Calculations on the nickel zinc boride Ni2ZnB (C2/m) with r²SCAN yield an interband ε_2 at 0.5 eV of 72, an interband ε_2 at 0.75 eV of 39, an interband ε_2 at 1 eV of 29, an interband ε_2 at 1.25 eV of 24, an interband ε_2 at 1.5 eV of 17 and an interband ε_2 at 2 eV of 15.
With r²SCAN, we obtain for Sr2PdCuGa4 (Amm2) an interband ε_2 at 0.5 eV of 66, an interband ε_2 at 0.75 eV of 41, an interband ε_2 at 1 eV of 30, an interband ε_2 at 1.25 eV of 23, an interband ε_2 at 1.5 eV of 19 and an interband ε_2 at 2 eV of 11.
With r²SCAN, we obtain for intermetallic Mg2NbPt3 (P4/mmm) an interband ε_2 at 3 eV of 14 and an interband ε_2 at 5 eV of 7.6.
Calculations on the yttrium zinc germanide Y2Zn2Ge3 (Cmcm) with r²SCAN yield an interband ε_2 at 3 eV of 22 and an interband ε_2 at 5 eV of 7.9.
Calculations on SrLa2P (R-3m) with r2SCAN+rVV10 yield an interband ε_2 at 3 eV of 5.4 and an interband ε_2 at 5 eV of 4.1.
With r²SCAN, we obtain for ZnAmSbO (P4/nmm) an interband ε_2 at 3 eV of 7.6 and an interband ε_2 at 5 eV of 8.6.
Calculations on LaMg2Ga4 (Immm) with r²SCAN yield an interband ε_2 at 3 eV of 14 and an interband ε_2 at 5 eV of 6.7.
With r²SCAN, we obtain for Heusler InAu2La an interband ε_2 at 0.5 eV of 81, an interband ε_2 at 0.75 eV of 59, an interband ε_2 at 1 eV of 42, an interband ε_2 at 1.25 eV of 28, an interband ε_2 at 1.5 eV of 10 and an interband ε_2 at 2 eV of 7.1.
With r²SCAN, we obtain for intermetallic Ca2Mg3Au2Ga (Cm) an interband ε_2 at 0.5 eV of 97, an interband ε_2 at 0.75 eV of 53, an interband ε_2 at 1 eV of 39, an interband ε_2 at 1.25 eV of 23, an interband ε_2 at 1.5 eV of 16 and an interband ε_2 at 2 eV of 15.
Calculations on intermetallic Mg4Pd5Bi (P4/mmm) with r²SCAN yield an interband ε_2 at 0.5 eV of 84, an interband ε_2 at 0.75 eV of 37, an interband ε_2 at 1 eV of 25, an interband ε_2 at 1.25 eV of 20, an interband ε_2 at 1.5 eV of 18 and an interband ε_2 at 2 eV of 12.
Calculations on intermetallic TiRh3Ga2 (P4/mmm) with r²SCAN yield an interband ε_2 at 3 eV of 17 and an interband ε_2 at 5 eV of 8.2.
With r²SCAN, we obtain for RhAg2Ga8 (C2/m) an interband ε_2 at 0.5 eV of 71, an interband ε_2 at 0.75 eV of 52, an interband ε_2 at 1 eV of 49, an interband ε_2 at 1.25 eV of 45, an interband ε_2 at 1.5 eV of 38 and an interband ε_2 at 2 eV of 39.
Calculations on Ti6IrPd (I4/mmm) with r²SCAN yield an interband ε_2 at 0.5 eV of 101, an interband ε_2 at 0.75 eV of 47, an interband ε_2 at 1 eV of 44, an interband ε_2 at 1.25 eV of 37, an interband ε_2 at 1.5 eV of 33 and an interband ε_2 at 2 eV of 20.
With r²SCAN, we obtain for intermetallic TiZn2Ga (P4/mmm) an interband ε_2 at 3 eV of 11 and an interband ε_2 at 5 eV of 19.
With r²SCAN, we obtain for Hf5TaSi4 (P4/m) an interband ε_2 at 0.5 eV of 48, an interband ε_2 at 0.75 eV of 33, an interband ε_2 at 1 eV of 25, an interband ε_2 at 1.25 eV of 19, an interband ε_2 at 1.5 eV of 20 and an interband ε_2 at 2 eV of 18.
Calculations on the yttrium magnesium antimonide Y2MgSb4 (P-4m2) with r2SCAN+rVV10 yield an interband ε_2 at 0.5 eV of 30, an interband ε_2 at 0.75 eV of 13, an interband ε_2 at 1 eV of 9.2, an interband ε_2 at 1.25 eV of 7.9, an interband ε_2 at 1.5 eV of 8.0 and an interband ε_2 at 2 eV of 12.
Calculations on the magnesium platinum germanide Mg8Pt2Ge (C2/m) with r²SCAN yield an interband ε_2 at 3 eV of 10 and an interband ε_2 at 5 eV of 4.2.
With r²SCAN, we obtain for intermetallic Ni2Cu3Ga (Cmcm) an interband ε_2 at 3 eV of 10 and an interband ε_2 at 5 eV of 8.4.
Calculations on intermetallic ScPt9In2 (P4/mmm) with r²SCAN yield an interband ε_2 at 3 eV of 15 and an interband ε_2 at 5 eV of 7.8.
With r²SCAN, we obtain for intermetallic ScRhAl2 (Cmcm) an interband ε_2 at 0.5 eV of 56, an interband ε_2 at 0.75 eV of 43, an interband ε_2 at 1 eV of 29, an interband ε_2 at 1.25 eV of 27, an interband ε_2 at 1.5 eV of 22 and an interband ε_2 at 2 eV of 14.
Calculations on the titanium tantalum gallium nitride Ti3TaGa2N2 (P3m1) with r²SCAN yield an interband ε_2 at 3 eV of 13 and an interband ε_2 at 5 eV of 11.
Calculations on La6RuRhIn2 (R-3) with r²SCAN yield an interband ε_2 at 3 eV of 11 and an interband ε_2 at 5 eV of 7.2.
With r²SCAN, we obtain for Mn6Zn2CN (P4/mmm) an interband ε_2 at 0.5 eV of 32, an interband ε_2 at 0.75 eV of 33, an interband ε_2 at 1 eV of 20, an interband ε_2 at 1.25 eV of 19, an interband ε_2 at 1.5 eV of 18 and an interband ε_2 at 2 eV of 18.
With r²SCAN, we obtain for intermetallic ZrIrSn (P-62m) an interband ε_2 at 0.5 eV of 3.8, an interband ε_2 at 0.75 eV of 8.7, an interband ε_2 at 1 eV of 13, an interband ε_2 at 1.25 eV of 19, an interband ε_2 at 1.5 eV of 22 and an interband ε_2 at 2 eV of 20.
Calculations on intermetallic Sc2ZrCo (Pnma) with r²SCAN yield an interband ε_2 at 3 eV of 17 and an interband ε_2 at 5 eV of 6.3.
With r²SCAN, we obtain for intermetallic NbV2In (P4/mmm) an interband ε_2 at 3 eV of 25 and an interband ε_2 at 5 eV of 12.
With r²SCAN, we obtain for ZnAlSn (P4/nmm) an interband ε_2 at 0.5 eV of 89, an interband ε_2 at 0.75 eV of 58, an interband ε_2 at 1 eV of 73, an interband ε_2 at 1.25 eV of 80, an interband ε_2 at 1.5 eV of 54 and an interband ε_2 at 2 eV of 29.
With r²SCAN, we obtain for MgAl2Ge2 (P-3m1) an interband ε_2 at 3 eV of 41 and an interband ε_2 at 5 eV of 8.3.
Calculations on RuSi (Pnma) with r²SCAN yield an interband ε_2 at 0.5 eV of 20, an interband ε_2 at 0.75 eV of 16, an interband ε_2 at 1 eV of 14, an interband ε_2 at 1.25 eV of 14, an interband ε_2 at 1.5 eV of 17 and an interband ε_2 at 2 eV of 16.
With r2SCAN+rVV10, we obtain for AgSbTeSe (Cm) an interband ε_2 at 0.5 eV of 48, an interband ε_2 at 0.75 eV of 52, an interband ε_2 at 1 eV of 44, an interband ε_2 at 1.25 eV of 29, an interband ε_2 at 1.5 eV of 30 and an interband ε_2 at 2 eV of 14.
Calculations on intermetallic MgAg3Au (Cmcm) with r²SCAN yield an interband ε_2 at 3 eV of 3.6 and an interband ε_2 at 5 eV of 3.9.
With r2SCAN+rVV10, we obtain for the potassium lead telluride K8PbTe6 (I-42m) an interband ε_2 at 3 eV of 4.7 and an interband ε_2 at 5 eV of 7.5.